DFT results

a HfCrN(1 0 0) slab (P4/nmm) (4.6 Å film) was studied in PBEsol+SOC (remark: doubtful), where its calculated E_g equals 0.00 eV.

Zr5Se5O3 (Cm) was studied in MACE-MPA-0 (machine-learned potential), where its average volume per atom equals 20.8 A^3/atom.

Within HISS, a Na2CdSiSe4(0 0 1) slab (I-42m) (9.9 Å film) is found to have an ionization potential of 6.32 eV.

Within HSE, a Cs2AgRhF6(1 1 0) slab (Fm-3m) (12.4 Å film) is found to have a calculated minimum direct band gap of 3.062 eV.

Within DFT-LDA, HfTiS4 (C2/m) (remark: doubtful: the gap is so narrow that the bands may be inverted) is found to have a directionally averaged hole effective mass (harmonic mean) of 0.244 m_e.

Within rVV10, a neutral sulfur monovacancy (site 3 of 6) in Mo3VS6Se2 (P3m1) (36-atom cell, from the pure elements) is found to have a formation energy of 3.12 eV.

a Cu2CdSiSSe3(0 1 0) slab (Cm) (8.0 Å film) was studied in GGA-PBEsol, where its electron affinity equals 4.17 eV.

Within r2SCAN+D3(BJ), a sheet of Ta2Mo3S10 (Cm) (2 layers) is found to have an energy of cleavage of 0.51 J/m2.

Within MACE-MPA-0 (machine-learned potential), a substitutional silver impurity at the copper site (site 2 of 2) in 2H Cu3Al martensite (1 in 24) is found to have a substitutional energy of 0.54 eV.

The (010) surface of Nb3Pd (Cmmm) (8.7 Å film) was studied in TASK, where its WF equals 3.90 eV.

Within r²SCAN, SrRu2O6 (P-31m) is found to have a formation energy from the elements of -1.58 eV per atom.

An atomically thin sheet of Sn4Ge4Se5Te3 (Pm) (2 layers) was studied in r2SCAN+rVV10 (remark: doubtful: the cells may differ in a second way, such as a distortion that only some of them made, so their differences needn't come from the stated change), where its energy of cleavage equals 0.55 J/m2.

Within HISS, a neutral iridium monovacancy in Y2IrPdC (P4/mmm) (40-atom cell) is found to have a D(E) averaged from about 0.4 eV below to about 0.4 eV above E_F of 0.301 states/eV per atom.

Within r²SCAN, Zr2TaGe6 (C222) is found to have a D(E) averaged from about 0.4 eV below to about 0.4 eV above E_F of 0.303 states/eV per atom and a mixing energy relative to ZrGe2 and TaGe2 in the P6222 structure of -9.403 meV/atom.

Within r2SCAN+rVV10, a W2MoCrN4(11-20) slab (P-6m2) (4.2 Å film) is found to have a WF of 4.17 eV.

Within DFT-LDA, CaMg5Ga2 (Immm) is found to have a D(E) averaged from about 0.4 eV below to about 0.4 eV above E_F of 0.381 states/eV per atom.

Within DFT-LDA, As substituting for Se (site 3 of 4) in Cd2HgSe2Te (Cm) (1 in 12) (remark: doubtful: it includes the strain energy of another functional's geometry) is found to have a substitutional energy of 1.59 eV.

The (10-11) surface of Sc2Te3 (R-3c) (8.9 Å film) was studied in GGA-PBEsol, where its mean nearest-neighbor separation equals 2.762 Å, its slab thickness d between the centres of the outermost atoms equals 8.284 Å and its minimum interatomic distance equals 2.716 Å.

Within GGA-PBEsol, neutral antisite antimony on the palladium sublattice (site 3 of 3) in La2Pd4Sb3As (P-4m2) (30-atom cell) is found to have a D(E) averaged from about 0.4 eV below to about 0.4 eV above E_F of 0.438 states/eV per atom.

Within MACE-MPA-0 (machine-learned potential), a Rb2NiBr4Cl2(1 0 1) slab (I4/mmm) (17.3 Å film) is found to have a surface energy of 0.08 J/m2.

Within HSE, the (100) surface of W2Pt4Ni3 (C2/m) (8.1 Å film) is found to have a WF of 4.23 eV.

Within HSE06+D3(BJ), neutral hydrogen at an interstitial site in HfSnPtSe6 (Cm) (27-atom cell) is found to have a calculated widest DOS gap near the Fermi level E_F of 1.297 eV and a calculated gap between the highest occupied and lowest unoccupied levels of 0.000 eV.

A substitutional cobalt impurity at the palladium site in Heusler TiPd2Sn (Fm-3m) (1 in 16) was studied in r²SCAN, where its D(E) averaged from about 0.4 eV below to about 0.4 eV above E_F equals 0.555 states/eV per atom.

A substitutional scandium impurity at the hafnium site in Hf2GaAl3 (R-3m) (1 in 8) was studied in r²SCAN, where its substitutional energy equals -0.15 eV.